First-principles data

1. reaction IrF* → Ir* + F* on Al/Ir-terminated IrAl(110) precovered with 15.6 Al per nm², periodic surface cell of 1.02 square nanometres: r²SCAN+rVV10//rev-vdW-DF2 (remark: the same calculation in rev-vdW-DF2 missed its lab check on clean surfaces' barriers; the surface itself rearranges; no saddle, as the path falls straight to the products) maximum of the proposed path's energy profile (separately adsorbed products set to zero) 0.86 eV
2. the reaction N2O* → N2* + O* on Mo(110) precovered with 1.7 PhEt per nm², 1.75 nm² cell, PhEt: ethylbenzene: r²SCAN+rVV10//rev-vdW-DF2 (remark: the same calculation in rev-vdW-DF2 missed its lab check on clean surfaces' barriers; the layer rearranges into a higher form than its reference, and a lower one may exist; the search may have missed a lower arrangement of the layer; no saddle was found on the path) maximum of the proposed path's energy profile (separately adsorbed products set to zero) 3.56 eV, E_max of the proposed path vs. gas-phase reactant -3.16 eV
3. the reaction O3* → O2* + O* on Ru(0001) precovered with 2.0 CH2CHCHCH2 per nm², 1.02 nm² cell: r²SCAN+rVV10//rev-vdW-DF2 (remark: the same calculation in rev-vdW-DF2 missed its lab check on clean surfaces' barriers; an adsorbed state may be short-lived; no saddle, as the path falls straight to the products; a reactant or product has no intact minimum; further bonds break past the saddle) maximum of the proposed path's energy profile (separately adsorbed products set to zero) 3.07 eV
4. the reaction SiH3CH3* → SiH2CH3* + H* on Si-terminated tetragonal MoSi2(112) precovered with 6.5 CH3 per nm², 1.24 nm² cell: rev-vdW-DF2 (remark: this method missed its lab check on clean surfaces' barriers; the surface itself rearranges; an adsorbed state may be short-lived; the layer has a lower arrangement that the search missed; the barrier may be far too high, as the path may not begin at the reactant's lowest pose; counts from the reactant's rearranged layer; the top may be too high, as its layer is in a higher form than the reactant's; may include a further rebuilding of the surface; the barrier may be far too high, as the top wasn't joined to the reactant; no saddle, as the path falls straight to the products) maximum of the proposed path's energy profile (separately adsorbed products set to zero) 1.10 eV
5. dissociation of adsorbed SiH2Cl2 into adsorbed SiHCl2 and H on the I-covered, Si-terminated NbSi2(10-12) surface (5.2 I nm⁻²), periodic surface cell of 1.53 square nanometres: RPBE//rev-vdW-DF2 (remark: the layer rearranges into a higher form than its reference, and a lower one may exist; the barrier may be far too high, as the top wasn't joined to the reactant; no saddle, as the path falls straight to the products) maximum of the proposed path's energy profile (separately adsorbed products set to zero) 0.80 eV
6. Al(CH3)3* → Al(CH3)2* + CH3* on the (110) face of CoAl, Al/Co-terminated, with 6.6 CO nm⁻² preadsorbed, periodic surface cell of 0.91 square nanometres: optB88-vdW//rev-vdW-DF2 (remark: the same calculation in rev-vdW-DF2 missed its lab check on clean surfaces' barriers; the layer rearranges into a higher form than its reference, and a lower one may exist; no saddle, as the path falls straight to the products; DFT didn't follow the whole path) maximum of the proposed path's energy profile (separately adsorbed products set to zero) 0.99 eV, E_max of the proposed path vs. gas-phase reactant -0.68 eV
7. the reaction WO2* → WO* + O* on Si-terminated tetragonal WSi2(112) precovered with 12.1 O per nm², 1.24 nm² cell: RPBE//rev-vdW-DF2 (remark: the surface itself rearranges; the layer rearranges into a higher form than its reference, and a lower one may exist; may include a further rebuilding of the surface; no saddle, and the path may rise further) maximum of the proposed path's energy profile (separately adsorbed products set to zero) 0.64 eV